Calculated properties

crystal	space group	theory	density [g/cm³]	energy above competing phases [meV/atom]	cohesive energy [eV/atom]
GeSi2O2	P1	r²SCAN	3.23	65	5.53